Formula, Symmetry, System, Functional, Remark, Result
rhombohedral P2TeS6, R3, "Cl replacing S, Wyckoff 9b, (x, y, z) = (-0.01, 0.31, 0.97)", r2SCAN+rVV10 with HSE06 band edges, -, unpaired electron number in the q = +1 state 0.00; unpaired electron number in the q = 0 state 1; unpaired electron number in the q = -1 state 0.00
hexagonal ordered W0.5Mo0.5S2, P-6m2, Mo monovacancy, r2SCAN+rVV10 with HSE06 band edges, -, unpaired electron number in the q = 0 state 0.00; unpaired electron number in the q = -1 state 1; unpaired electron number in the q = -2 state 2
beta-ZnP2, P21/c, "Zn vacancy, site 4e at 0.08 0.25 0.39", r2SCAN with HSE06 band edges, further charges may be stable, unpaired electron number in the q = 0 state 0.00; unpaired electron number in the q = -1 state 1; unpaired electron number in the q = -2 state 0.00
rhombohedral KTlO2, R-3m, N replacing O, r2SCAN with HSE06 band edges, -, unpaired electron number in the q = +3 state 2; unpaired electron number in the q = +2 state 1; unpaired electron number in the q = +1 state 0.00; unpaired electron number in the q = 0 state 1; unpaired electron number in the q = -1 state 0.00
tetragonal strontium molybdate, -, Cl replacing O, r2SCAN with HSE06 band edges, -, unpaired electron number in the q = +1 state 0.00; unpaired electron number in the q = 0 state 1
KZn2(BO3)Cl2, R32, Be on B's site, r2SCAN with HSE06 band edges, further charges may be stable, unpaired electron number in the q = 0 state 1; unpaired electron number in the q = -1 state 0.00
tetragonal ordered Mg0.25Hg0.25Cd0.5S, I-42m, Ni replacing Mg, r2SCAN+rVV10 with HSE06 band edges, -, unpaired electron number in the q = +1 state 3; unpaired electron number in the q = 0 state 2; unpaired electron number in the q = -1 state 1
orthorhombic Ga2GeO5, Cmcm, Fe replacing Ga, r2SCAN with HSE06 band edges, further charges may be stable, unpaired electron number in the q = +2 state 3; unpaired electron number in the q = +1 state 4; unpaired electron number in the q = 0 state 5; unpaired electron number in the q = -1 state 4
La2WO6, Pmn21, "O vacancy, site 2a at 0 0.01 0.54", r2SCAN with HSE06 band edges, further charges may be stable, unpaired electron number in the q = +2 state 0.00; unpaired electron number in the q = +1 state 1
tetragonal AgCuHgGeS4, I-4, vanadium replacing Cu, r2SCAN with HSE06 band edges, further charges may be stable, unpaired electron number in the q = +2 state 2; unpaired electron number in the q = +1 state 3
orthorhombic CsYCdSe3, Cmcm, Li replacing Cd, r2SCAN+rVV10 with HSE06 band edges, further charges may be stable, unpaired electron number in the q = 0 state 1; unpaired electron number in the q = -1 state 0.00
trigonal cesium nitrite (CsNO2), P3_121, H in an interstitial position, r2SCAN with HSE06 band edges, -, unpaired electron number in the q = +1 state 0.00; unpaired electron number in the q = 0 state 1; unpaired electron number in the q = -1 state 0.00
kiddcreekite (Cu6SnWS8), -, Cu-on-Sn antisite, r2SCAN with HSE06 band edges, further charges may be stable, unpaired electron number in the q = 0 state 1; unpaired electron number in the q = -1 state 2; unpaired electron number in the q = -2 state 1
diamond cubic Si, Fd-3m, interstitial Zn, r2SCAN with HSE06 band edges, further charges may be stable, unpaired electron number in the q = +1 state 1; unpaired electron number in the q = 0 state 0.00
tetragonal ordered Mg0.2Cd0.8S, I-4, Li replacing Mg, r2SCAN+rVV10 with HSE06 band edges, -, unpaired electron number in the q = +1 state 0.00; unpaired electron number in the q = 0 state 1; unpaired electron number in the q = -1 state 0.00
monoclinic arsenic(III) selenide (As2Se3), C2/m, "Ge replacing As, 4i Wyckoff site with reduced coordinates (0.3, 0, 0.86)", r2SCAN+rVV10 with HSE06 band edges, -, unpaired electron number in the q = +1 state 0.00; unpaired electron number in the q = 0 state 1; unpaired electron number in the q = -1 state 0.00